Computed values

BN (F-43m), Ta on B's site, neutral, 2 unpaired electrons; GGA-PBEsol (remark: rough, as a distortion around the defect is nearly unstable; the force constants are rough); stretching force constant between Ta and N (the 4 nearest N): 25.7 eV/Å²